- ScBS₃ (space group I-4m2, no. 119), (100) slab, 6.8 Å thick film: MACE-MPA-0 (machine-learned potential) E_surf 0.37 J m-2
- Na₂AgBi₃S₆ (space group P-1, no. 2), neutral missing Bi atom (site 1 of 2), 24-atom host supercell, chemical potentials taken from the elemental phases: r²SCAN (remark: doubtful: it includes the strain energy of another functional's geometry) ΔE_f 3.15 eV
- Pt2GeSi (space group Pmn21), (100) surface, 7.3 Å film: LDA average DOS within approximately ±0.2 eV of the Fermi level 0.440 states/eV per atom
- SiGe (space group P3m1), Bi substituting for Ge (next to 4 Si), 1 in 16: GGA-PBE length of lattice vector a 4.007 Å, unit-cell edge length c 13.03 Å, average bond length at the dopant site (4 nearest neighbors) 2.670 Å, relative change in volume per atom 2.648 %